r²SCAN+rVV10 predicts that KYBeSe3 in Cmcm has a magnetic moment per atom of 0.00 μB per atom. r²SCAN+rVV10 gives Sillén-type BaBiO2Br in Cmcm a magnetic moment per atom of 0.00 μB per atom. GGA-PBEsol gives DyRhBi in P-62m, No. 189 (remark: 4f moments left out) a magnetic moment per atom of 0.00 μB per atom. HSE06 gives kesterite Cu2ZnSiS4 a magnetic moment per atom of 0.00 μB per atom. r²SCAN predicts that LiCuSb in P4/nmm, No. 129 has a magnetic moment per atom of 0.00 μB per atom. HSE06 gives LiBiNb2O7 in Aem2, No. 39 a magnetic moment per atom of 0.00 μB per atom. r²SCAN gives eta2-CuAl a magnetic moment per atom of 0.00 μB per atom. optB86b-vdW gives IrBr2F2 in Cmmm, No. 65 a magnetic moment per atom of 0.00 μB per atom. rev-vdW-DF2 predicts that PbMgSe2 in Pmmn, No. 59 has a magnetic moment per atom of 0.00 μB per atom. r²SCAN gives ZrNiAl5 in P4/mmm, No. 123 a magnetic moment per atom of 0.00 μB per atom. r²SCAN+rVV10 predicts that InSeBr in P3m1 has a magnetic moment per atom of 0.00 μB per atom. GGA-PBEsol predicts that ScIrZn2 in Fm-3m, No. 225 has a magnetic moment per atom of 0.00 μB per atom. r²SCAN+rVV10 predicts that ZrTeI in P-1 (remark: the magnetic order is undecided) has a magnetic moment per atom of 0.00 μB per atom. r²SCAN gives Li2TlGaS4 in I-4, No. 82 a magnetic moment per atom of 0.00 μB per atom. GGA-PBEsol gives Tl3Ag2Te6 in I4/mmm, No. 139 a magnetic moment per atom of 0.00 μB per atom. GGA-PBEsol gives Y2ZnH2 in I4/mmm, No. 139 a magnetic moment per atom of 0.00 μB per atom. r²SCAN predicts that Ca2Ga2Te in R-3m, No. 166 has a magnetic moment per atom of 0.00 μB per atom. r²SCAN gives Ti4Tc in Pmmn a magnetic moment per atom of 0.00 μB per atom. r²SCAN gives BaSrTl6 in P4/mmm, No. 123 a magnetic moment per atom of 0.00 μB per atom. r²SCAN predicts that LiSnSb in F-43m has a magnetic moment per atom of 0.00 μB per atom. r²SCAN gives Mg4AgAu2Bi in P4/mmm a magnetic moment per atom of 0.00 μB per atom. r²SCAN gives AuBi in P63/mmc a magnetic moment per atom of 0.00 μB per atom. r²SCAN+rVV10 gives BaSrNCl in P21/m a magnetic moment per atom of 0.00 μB per atom. r²SCAN gives wurtzite-stannite Cu2CdGeS4 in Pmn21 a magnetic moment per atom of 0.00 μB per atom.